Simulation summary

[DFT (PBEsol)] Ti3SnN (P4/mmm): heat of formation = -1.00 eV/atom
[r²SCAN+rVV10] RbLiTe (P4/nmm): shear modulus μ = 11 GPa, Young's modulus (Y) = 29 GPa